First-principles data

r2SCAN+rVV10 gives HgMg₂Se₃ in No. 9 a magnetic moment of 0.0 Bohr magnetons per atom.
DFT-r2SCAN gives the (201) surface of Zr2MoSi2 in P4/mbm a work function of 4.3 eV.